We ran DFT (PBEsol) on SnHfS4 (space group Cmmm, No. 65) and found that its formation energy per atom is -0.88 eV per atom. We ran PBE+D3(BJ) on Hf5S2Se8 (space group P-3m1) (+1.5% biaxial strain in the (0001) plane) and found that its (0001) out-of-plane strain is -0.614 %. We ran rev-vdW-DF2 on ordered Sn0.25Ge0.75Se (space group Pm, No. 6) (ε = +2% along [100], all other strain components zero) and found that its average distance from each atom to its closest neighbor is 2.617 Å, its shortest center-to-vertex distance in the Sn coordination polyhedron is 2.784 Å and its maximum first-shell bond length around tin is 2.806 Å. When TaSbSe5 (space group I4mm, No. 107) is calculated with DFT (PBEsol), the average DOS within approximately ±0.2 eV of the Fermi level is 0.430 states/eV per atom. We ran rev-vdW-DF2 on Al4Ga3BN8 (space group Pm) (remark: doubtful: it includes the strain energy of another functional's geometry) and found that its formation energy per atom is -1.05 eV per atom. We ran PET-OMAD-S (machine-learned potential) on a 2D slab of GeS and found that its lowest zone-center optical phonon frequency (negative if imaginary) is 85.68 cm⁻¹. We ran DFT (PBE) on TiW (space group Cmmm) (-3% biaxial strain in the (001) plane) and found that its average volume per atom is 15.7 Å3/atom. We ran DFT (PBEsol) on Mg2ZrTiO6 (space group Pmm2, No. 25) and found that its formation energy per atom is -2.81 eV per atom.